DFT results

| crystal | space group | system | method | remark | result |
|---|---|---|---|---|---|
| α-cristobalite SiO2(101) with 2.4 OSiMe3 and 2.4 OH per nm² | - | etch step (*O)Si(CH3)3 + HF(g) + H2O(g) → (*O)SiF(CH3)2 + CH4(g) + H2O(g) (HF replacing CH3, with H2O as the proton's relay), 1.63 nm² cell | r2SCAN+rVV10 | - | zero-point energy contribution to the activation energy from the adsorbed state -0.07 eV; zero-point correction to the apparent activation barrier, measured from the separated reactants 0.12 eV; ZPE correction to the coadsorption energy of the two reactant molecules before reaction 0.20 eV; zero-point energy correction to the reaction energy, from separated reactants to separated products 0.02 eV |
| V₂AlC (vanadium aluminum carbide) | P6₃/mmc, no. 194 | vacancy-mediated migration of osmium, on Al's site, paired with a vacancy of Al | r²SCAN | - | magnetic moment of Os at the transition state 0 μB; V_rel (saddle point) -1.4 Å3; closest Os-V contact in the saddle-point configuration 2.40 Å; closest Os-Al contact in the saddle-point configuration 2.47 Å |
| amorphous mixed oxide of indium, gallium and zinc in the atomic proportions 5:1:3 | - | O atom (bonded to 2 In and 1 Zn at 1.89 to 2.10 Å), defect-free, quenched sample 5 | HSE06 on r2SCAN geometries | such values missed their lab check; a learned potential made the glass; the sign means little, as η is near 1 | ¹⁷O quadrupole coupling C_Q (eQV_zz/h) 3.44 MHz |
| bare CoSi2(111), ending in a Si-Co-Si trilayer | - | ordered monolayer of the carboxylic acid C5H10O2 (R-COOH → RCOO* + ½ H2, R = butyl), 3.28 molecules per nm², 2 per cell | rev-vdW-DF2 | this kind of calculation missed its lab check; such changes were mostly too negative | work function shift relative to the uncoated surface -2.15 eV |
| *NiHCl → *NiCl + *H on NiAl(100) (Al-terminated) | - | - | rev-vdW-DF2 | this method missed its lab check | transition-state energy relative to the adsorbed reactant 0.63 eV |
| a-InGaO (In:Ga = 2:1) | - | O atom (bonded to 3 In; 3.38 Å from the defect) at interstitial H (charge -1; as a hydroxyl; nearest metals Ga at 2.3 Å, In at 2.4 Å, In at 2.5 Å, In at 2.7 Å and In at 2.8 Å) | r²SCAN | such values missed their lab check; a learned potential made the glass; it may ionize in a larger cell; metals trap two of the electrons, and in HSE06 such forms are almost never as stable as charge +1 | ¹⁷O quadrupole coupling C_Q (eQV_zz/h) -3.73 MHz; η_Q 0.83 |
| MgZnSe₂ | P4̄m2, no. 115 | tellurium replacing selenium, an ordered alloy | r2SCAN+rVV10 | - | number of unpaired electrons per defect of charge +1 1; number of unpaired electrons per defect of charge 0 0.0 |
| oxygen vacancy with an added nitrogen atom near the interface of amorphous SiO₂ deposited on β-Ga₂O₃(2̄01) | - | 1.0 Å into the β-Ga2O3 from interface 1 | r²SCAN | one site in one model; includes a wider rearrangement of the stack; not checked against measurements | binding energy of N relative to a free N atom (positive if bound), charge state +2 before and after binding 1.64 eV; binding energy of N relative to a free N atom (positive if bound), charge state +1 before and after binding 3.84 eV |